DFT results

Task: estimate the r2SCAN+rVV10 result for Mo2O2ICl7 (P1).
Answer: CBM effective mass 1.44 m₀

Task: estimate the HSE06 result for Be4CdTe5 (I-4m2, #119).
Answer: CBM effective mass 0.38 m₀

Task: estimate the r2SCAN result for Sb2O3 (P63mc).
Answer: CBM effective mass 0.46 m₀

Task: estimate the PBEsol+D3(BJ) result for La2GeBr2 (P-3m1).
Answer: CBM effective mass 0.27 m₀